Calculated properties

Crystal  Space group  Case  Functional  Remark  E_surf [J/m²]
(0001) V4AlC3 MAX phase surface  P63/mmc, no. 194  -  r2SCAN meta-GGA  -  2.43
(11-22) C14 TiZn2 surface  P63/mmc, no. 194  -  DFT (PBEsol)  -  1.79
(170) MgRhGe2 surface  Cmcm, no. 63  -  r2SCAN meta-GGA  -  1.02
(100) CaCrO4 surface  I41/amd, no. 141  without spin polarization  r2SCAN meta-GGA  -  0.37
(112) NaAgCdS2 surface  P2/m, no. 10  -  r2SCAN+rVV10  -  0.52
(01-12) BaAl2Sb2O7 surface  R32, no. 155  -  r2SCAN meta-GGA  -  0.87
(112) ZrNi15Sn4 surface  P4/mmm, no. 123  without spin polarization  r2SCAN meta-GGA  -  1.94
V2Cr2C3  Cmcm  (023) surface  r2SCAN meta-GGA  -  2.25
(10-11) HfTa2B6 surface  P6/mmm, no. 191  -  r2SCAN meta-GGA  -  2.63
ZrNiGa  P-62m  (11-21) surface, no spin  r2SCAN meta-GGA  -  1.88
(110) MgNiSnO4 surface  P4122, no. 91  -  r2SCAN meta-GGA  -  1.37
CsHSeO4  P21/c  (110) surface  r2SCAN meta-GGA  -  0.17
(331) LiSiB surface  F-43m, no. 216  -  r2SCAN meta-GGA  may be polar  1.81
V8Co  I4/mmm  (210) surface  r2SCAN meta-GGA  -  2.86
Cu4MnSe4  I-42m  (105) surface  r2SCAN meta-GGA  -  0.44
(001) LaBi2O4Br surface  P4/mmm, no. 123  -  r2SCAN meta-GGA  may be polar  0.93
(010) Mn2Pd5Zn surface  Pbam, no. 55  -  r2SCAN meta-GGA  -  1.75
(210) TaGe surface  Pnma, no. 62  -  r2SCAN meta-GGA  -  0.84
(20-1) TeBr surface  C2/m, no. 12  -  r2SCAN+rVV10  -  0.15
(10-11) Ba3Sb2P surface  P-62m, no. 189  -  r2SCAN meta-GGA  -  0.55
(100) P4O7Se surface  P21/c, no. 14  -  r2SCAN+rVV10  -  0.19
(101) chalcopyrite BeSnAs2 surface  -  -  r2SCAN meta-GGA  -  0.83
(11-1) wolframite-type InVO4 surface  P2/c, no. 13  -  r2SCAN meta-GGA  -  0.80
(0001) rhombohedral Al4C3 surface  -  -  r2SCAN meta-GGA  -  1.22